First-principles data

Crystal & Space group & Case & Theory & Remark & Result \\
\hline
an isolated pair of neutral Fe and In atoms & - & lowest electronic state found, relative to the separate atoms & scalar-relativistic MP2 & not checked against measurements; less sure, as one determinant describes the pair poorly; far from CCSD(T), as second order isn't enough & pair interaction energy at an interatomic distance of 1.4 Å 24.91 eV \\
hcp Zn & P6_3/mmc & (11-20)-oriented single crystal, current in the (11-20) plane at 90° to [1-100], completely diffuse boundary scattering at the surfaces & r²SCAN + a Boltzmann size-effect model & not checked against measurements & square-wire resistivity at 295 K and 5 nm linewidth 20.7 uOhm cm; square-wire resistivity at 295 K and 10 nm linewidth 14.3 uOhm cm; square-wire resistivity at 295 K and 20 nm linewidth 10.9 uOhm cm \\